Formula	Space group	Case	Theory	Remark	Activation energy for W-vacancy-mediated diffusion at equilibrium under W-rich conditions, referenced to the most stable site [eV]	Activation energy for W-vacancy-mediated diffusion at equilibrium under C-rich conditions, referenced to the most stable site [eV]
trigonal tungsten semicarbide	P-31m	Ti in solid solution, chemical potentials bounded by the elemental phases or spontaneous vacancy formation, competing compounds not considered	PBEsol on r²SCAN geometries	the same calculation in r2SCAN missed its lab check	4.92	4.82